Computed values

* SnSe2 (I-42d): hybrid DFT (HSE06) calculated band gap Eg 2.00 eV [lab value: SnSe2 (CdI2 type (C6), P-3m1): band gap = 1.0 eV (indirect)]
* ordered AcTe0.5Se0.5 (R-3m, No. 166): r2SCAN+rVV10 shear modulus 27 GPa, elastic modulus 71 GPa
* MgCrTi(PO4)3 (R3c, No. 161): r2SCAN+U calculated band gap Eg 2.48 eV
* YAu2 (I4/mmm, No. 139): DFT (r2SCAN) magnetic moment 0.00 Bohr magnetons per atom
* ordered Ga0.8Al0.2Sb (R3m, No. 160): G0W0 with spin-orbit coupling calculated band gap Eg 0.70 eV [lab value: Ga0.8Al0.2Sb (alloy, F-43m): band gap = 0.94 eV (300 K, cast ingot, p-type 8.6e17 to 2.8e18 cm-3, optical)]
* Pb4Bi2Te7 (R-3m, No. 166): r2SCAN+rVV10 magnetic moment 0.00 Bohr magnetons per atom
* KCuHf2Se5 (Cmcm, No. 63): DFT (r2SCAN) calculated minimum direct band gap 0.82 eV
* Mn2FeIr (F-43m, No. 216): DFT (r2SCAN) ρ 10.92 g/cm^3, formation energy ΔEcp relative to the most competing phases 92 meV/atom, cohesive energy Ec 4.77 eV atom⁻¹, N(EF) 0.20 per eV per atom
* Er3Rh7P4 (C2/m), (112) surface: the study of adsorption in HSE06 (starting from r2SCAN's structures) H adsorption energy (HSE06) -1.13 eV, E_ads of CO (HSE06) -2.158 eV, HSE06 adsorption energy difference E_ads(H) − E_ads(CO) 1.02 eV
* CuHg2AlS4 (I-42m, No. 121), (001) slab: r2SCAN+rVV10 E_surf 0.45 J/m^2
* Sc2GeO5 (C2/c), Zn on Sc's site: the study of a defect (r2SCAN, against HSE06's band edges, with one trapped carrier's self-interaction removed) defect formation enthalpy at mid-gap EF under the growth conditions most favourable to the defect 0.38 eV
* W10O29 (P2/m): DFT (r2SCAN) ΔEf -2.31 eV atom⁻¹ [lab value: formation enthalpy = -16200 kJ/mol for W20O58 (monoclinic)]